Computed values

| formula | space group | system | method | remark | result |
|---|---|---|---|---|---|
| ScZrRuCo | F-43m | at the lattice parameters of ScZrRuIr | HSE | doubtful: the cells may be in different spin or electronic states, so their differences needn't come from the stated change | lowest optical phonon at the zone centre (negative if imaginary) 172.1 cm⁻¹ |
| SrCaSn2O6 | Amm2 | - | GGA-PBEsol | - | mean electronic relative permittivity 4.362; long-wavelength refractive index (mean over directions) 2.089 |
| Hg3S2Se | C2/c | - | r²SCAN+rVV10 | - | volume 25.2 Å³/atom |
| ZnAl3 | C2/m | - | r²SCAN | - | phonon-limited resistivity at 300 K 3.7 μΩ cm |
| Ta5Zr | Cmmm | - | GGA-PBEsol | - | volume 18.3 Å³/atom |
| MgAgCu2 | I4/mmm | - | MACE-MPA-0 (machine-learned potential) | - | energy of formation -0.05 eV/atom |
| CdSiCl6 | R-3 | - | DD-r²SCANH+SOC | - | theoretical smallest direct gap 5.001 eV |
| Ta3W2Ti | Cmm2 | - | GGA-PBEsol | - | lowest optical phonon at the zone centre (negative if imaginary) 34.87 cm⁻¹ |
| LiPtIn2 | Fm-3m | - | MS2 | - | density of states within about 0.2 eV of the Fermi level 0.229 states/eV per atom; mean Fermi velocity 11.76 10⁵ m/s |
| ZrPtNi4 | F-43m | at 7.5 GPa | HSE03 | - | theoretical band gap 0.00 eV |
| ZrV2S4Se2 | P-3m1 | -2.25% biaxial strain parallel to (0001), zero out-of-plane strain | r²SCAN+rVV10 | - | lowest optical phonon at the zone centre (negative if imaginary) 30.78 cm⁻¹ |
| MgCu2GeTe4 | I-42m | at p = 4 GPa | GGA-PBEsol | - | theoretical band gap 0.17 eV |